DFT results

## tetragonal Nb<sub>2</sub>RhNiCu<sub>2</sub>Al<sub>2</sub> (P-4m2, #115)
DFT (LDA) results
volume: 13.5 Å³ per atom

## trigonal Ta<sub>4</sub>W<sub>2</sub>Ru<sub>3</sub> (P-3m1, #164)
rev-vdW-DF2 results
density of states within about 0.2 eV of the Fermi level: 0.934 states/eV per atom

## orthorhombic ZnPt<sub>2</sub>In (Cmcm, #63)
DFT-PBEsol results
bulk modulus: 177 GPa

## tetragonal HfTa<sub>2</sub>V<sub>3</sub>C<sub>6</sub> (P4/mmm, #123)
r2SCAN+D3(BJ)-ATM results
computed band gap: 0.00 eV

## orthorhombic ScCuSi (Cmcm, #63)
BEEF-vdW results
density of states within about 0.4 eV of the Fermi level: 0.470 states/eV per atom

## orthorhombic Sn<sub>3</sub>ZnO<sub>4</sub> (Amm2, #38), under biaxial strain of -1% in the (001) plane
r2SCAN0 results
computed band gap: 2.14 eV

## tetragonal BaRhCoP<sub>2</sub> (I-4m2, #119)
SevenNet-0 (machine-learned potential) results
remark: without LO-TO splitting
highest zone-center phonon: 328 cm⁻¹

## triclinic RbHgBiBr<sub>3</sub>Cl<sub>3</sub> (P1, #1)
MACE-MPA-0 (machine-learned potential) results
bulk modulus: 6 GPa

## cubic Y<sub>3</sub>GaC (Pm-3m, #221)
PET-OMat-S (machine-learned potential) results
volume: 22.9 Å³ per atom

## orthorhombic ZrTa<sub>3</sub>B<sub>4</sub> (Pmm2, #25)
DFT-PBEsol results
volume: 11.6 Å³ per atom

## orthorhombic VAl (Pmma, #51)
rSCAN results
remark: doubtful: it includes the strain energy of another functional's geometry
energy relative to the Cmmm structure: 25.96 meV/atom

## ZrTa3Ge2 (Fmm2)
DFT-PBEsol results
bulk modulus: 191 GPa

## cubic In<sub>4</sub>Bi<sub>3</sub>Sb (P-43m, #215)
DFT-HSE06 results
remark: doubtful: it includes the strain energy of another functional's geometry
energy of mixing from InSb and InBi in the F-43m structure: 4.033 meV/atom

## monoclinic Ba<sub>2</sub>Cu<sub>2</sub>HfSeS<sub>4</sub> (C2/m, #12)
HISS results
electron effective mass: 0.47 electron masses

## monoclinic RhCuTe<sub>4</sub> (P2/m, #10)
DFT-HSE06 results
lowest optical phonon at the zone centre (negative if imaginary): 60.41 cm⁻¹

## CaAuAgGe2 (F222)
DFT (LDA) results
density of states within about 0.4 eV of the Fermi level: 0.310 states/eV per atom

## hexagonal Mn<sub>3</sub>Ge, -1.5% [0001] uniaxial strain
DFT-r2SCAN results
lattice constant a: 5.466 Å
lattice constant c: 4.317 Å
density: 7.059 g/cm³
mean distance to the nearest neighbour: 2.662 Å
shortest distance from Mn to its first shell of neighbours: 2.662 Å
longest distance from Mn to its first shell of neighbours: 2.769 Å
expt.: unstrained Mn3Ge (hexagonal DO19, P63/mmc): a = 5.36, c = 4.32 Å

## orthorhombic CdSiPBi (I2<sub>1</sub>2<sub>1</sub>2<sub>1</sub>, #24), +2.4% [010] uniaxial strain
DFT-PBEsol results
volume: 26.3 Å³ per atom

## trigonal HfTaSe<sub>2</sub>Te<sub>2</sub> (P-3m1, #164)
r2SCAN+rVV10 results
density: 8.162 g/cm³
mean distance to the nearest neighbour: 2.730 Å
lattice constant a: 3.723 Å
lattice constant c: 13.09 Å
mean distance from the Ta site to its 6 nearest neighbours: 2.794 Å

## orthorhombic CsSnBr<sub>3</sub>
DFT-PBEsol results
volume: 35.8 Å³ per atom

## tetragonal TiPtAg (I4mm, #107), using the TiNiAg cell parameters
DFT-r2SCAN results
density of states within about 0.2 eV of the Fermi level: 0.438 states/eV per atom
mean Fermi velocity: 4.077 10⁵ m/s

## trigonal MgCd<sub>4</sub>ZnS<sub>6</sub> (P3m1, #156)
GLLB-SC results
electron effective mass: 0.20 electron masses

## orthorhombic SnSe<sub>2</sub> (C222<sub>1</sub>, #20)
DFT-PBEsol results
lowest optical phonon at the zone centre (negative if imaginary): -27.91 cm⁻¹

## orthorhombic Ru<sub>3</sub>WO<sub>8</sub> (Immm, #71)
BLYP results
remark: doubtful: it includes the strain energy of another functional's geometry
formation energy: -1.45 eV per atom

## cubic Hf<sub>3</sub>SiO<sub>8</sub> (P-43m, #215)
DD-RSH-CAM results
computed smallest direct gap: 7.197 eV

## tetragonal Pd<sub>2</sub>GaSi (P4/mmm, #123)
DFT (LDA) results
remark: doubtful: it includes the strain energy of another functional's geometry
formation energy: -0.48 eV per atom

## Dy2ScInO (P4/mmm)
HSEsol results
computed band gap: 0.00 eV

## orthorhombic V<sub>6</sub>Mo<sub>3</sub>ZnRu<sub>2</sub> (Immm, #71)
DFT-r2SCAN results
lowest optical phonon at the zone centre (negative if imaginary): 139.4 cm⁻¹

## rhombohedral Hg<sub>3</sub>Sn<sub>2</sub>Se<sub>2</sub>Te<sub>3</sub> (R3m, #160)
DFT-PBEsol results
lowest optical phonon at the zone centre (negative if imaginary): 17.24 cm⁻¹

## rhombohedral LaAuGa<sub>2</sub> (R-3m, #166), under biaxial strain of -1.5% in the (0001) plane
DFT-HSE06 results
volume: 22.0 Å³ per atom

## tetragonal Ni<sub>2</sub>CuGa (P4/mmm, #123)
DFT-PBEsol results
volume: 11.2 Å³ per atom

## orthorhombic LaYRu<sub>2</sub>Ge<sub>2</sub>Si<sub>4</sub> (Amm2, #38)
DFT-PBEsol results
bulk modulus: 123 GPa